When Cl on Te's site next to a vacancy of Cd in zinc-blende CdTe (F-43m) (charge -1, atom: Cd with 1 Cl at 2.74 Å and 3 Te at 2.82 Å, 2.7 Å from the defect) is calculated with r²SCAN, the Bader charge of Cd (ground state) is 0.70 e and the change in the Bader charge of Cd (from the perfect crystal) is 0.10 e. We ran HSE06 ΔSCF on r²SCAN+rVV10 geometries on a C atom (in C2H6In; bonded to 3 H and In; C-In 2.17 Å) of the adsorbed product of the step InMe3 → InMe2* + Me* on bare InP(110) (coverage 0.68 per nm²) (remark: its lab check passed, but had no case like this; the product may have lower forms) and found that its core-level C 1s binding energy (from the vacuum level of the adsorbate-free surface, calibrated to one measured line) is 288.80 eV. We ran LAK on r²SCAN geometries on an O atom (neighbours Ga at 1.90 Å (which has 4 O), Ga at 1.93 Å (5 O), Ga at 2.01 Å (5 O), Zn at 2.05 Å (4 O); 2.34 Å from the defect) at an O vacancy (charge 0; the missing O was bonded to 1 In, 1 Ga and 2 Zn; nearest metals Zn at 1.7 Å, In at 1.7 Å, Zn at 1.8 Å, Ga at 2.4 Å and Ga at 3.6 Å) in amorphous indium gallium zinc oxide with an atomic ratio of In:Ga:Zn = 1:4:1 (remark: such values missed their lab check; a learned potential made the glass) and found that its quadrupole coupling C_Q of ¹⁷O is 0.85 MHz and its field-gradient asymmetry η is 0.63. We ran CCSD(T)//ωB97X-D3(BJ) on the gas-phase abstraction In(CH3)3 + F → In(CH2)(CH3)2 + HF and found that its reaction enthalpy at 298 K is -148.8 kJ/mol.